Computed values

We ran HISS on FeSbTe in Pnma (remark: not the ground state; doubtful: it relaxed to a cell whose proportions differ from the given one's by over 8%) and found that its computed bandgap is 0.3 eV.
When ordered Ga0.5Al0.5P0.5Sb0.5 in P2/m is calculated with PET-OMat-S+D3(BJ) (machine-learned potential), the G_Hill is 23.02 GPa, the Young's modulus (Voigt–Reuss–Hill average) is 60.52 GPa, the VRH Poisson's ratio is 0.315, the Vickers hardness predicted by an empirical model is 3.475 GPa, the longitudinal wave speed c_L in a polycrystal is 4.517 km/s and the S-wave velocity of the polycrystalline material is 2.349 km/s.
We ran hybrid DFT (HSE06) on a 2D slab of lead oxide PbO in Pnma (1-layer) and found that its VBM depth below vacuum is 5.4 eV.
When the (010) surface of MgCd2O3 in Cc (15.6 Å film) is calculated with TASK, the CBM depth below vacuum is 3.3 eV.
We ran DFT-PBEsol on a (100)-oriented surface of intermetallic SrZn2InGa in I4mm (6.6 Å thin film) and found that its work function is 3.7 eV.
We ran hybrid DFT (HSE06) on a (001)-oriented surface of intermetallic LuSn2 in Cmcm (6.4 Å thin film) and found that its computed bandgap is 0.0 eV.
When Sr6Te4SSe in C2/m is calculated with BEEF-vdW (remark: doubtful), the CBM effective mass is 0.40 m_e.
When ordered Ba2.5Ca0.5Mg2 in P4/mmm is calculated with AM05 (remark: doubtful: it includes the strain energy of another functional's geometry), the ΔE_f is 0.0 eV atom⁻¹.
We ran DFT-PBEsol on Cu4MnTe4 in I-42m and found that its mean atomic volume is 22 Å^3/atom.
When Hf3Se6Te2V in Pm is calculated with DFT (r2SCAN), the density of states within about 0.4 eV of the Fermi energy is 0.324 states/eV per atom, the spin polarization near E_F is 52.93 % and the max. atomic spin moment m_s is 1.656 Bohr magnetons.
When the (010) surface of Ba2PtAuAl4 in Amm2 (4.3 Å film) is calculated with DFT-PBEsol, the density of states within about 0.2 eV of the Fermi energy is 0.634 states/eV per atom.
When neutral N in an interstitial position (N_i) in intermetallic SrAg3Al2 in Cmcm (24 atoms per supercell) is calculated with hybrid DFT (HSE06), the density of states within about 0.4 eV of the Fermi energy is 0.288 states/eV per atom.